A surface Co atom (bonded to 7 Si, and to Zr of the adsorbate; 0.4 Å below the adsorbate-free surface's top heavy atom) beside intact adsorbed ZrCl4 on bare CoSi2(111), ending in a Si-Co-Si trilayer (coverage 0.91 per nm²) was studied in r2SCAN+rVV10 (remark: at best metastable, as a reacted form is lower), where its shortest Co–Si bond length equals 2.24 Å, its longest Co–Si bond equals 2.45 Å and its Co(surface)-Zr(adsorbate) bond distance equals 2.63 Å.